Simulation summary

compound	space group	case	functional	average nearest-neighbour interatomic distance [Å]	geometric slab thickness excluding atomic radii [Å]	shortest interatomic contact [Å]
CsAc2F7	Cmmm	(100) surface, 11.6 Å film	DFT-HSE06	2.490	10.75	2.326
Rb2P2MnS6(010)	P21/c	film thickness 12.2 Å	DFT-HSE06	2.317	10.42	2.011
intermetallic HfZr2Zn3(110)	P4/mmm	film thickness 9.3 Å	DFT-r2SCAN	2.846	7.076	2.809
TiTaAl	P63/mmc	(10-10) surface, 7.9 Å film	DFT-r2SCAN	2.634	6.603	2.619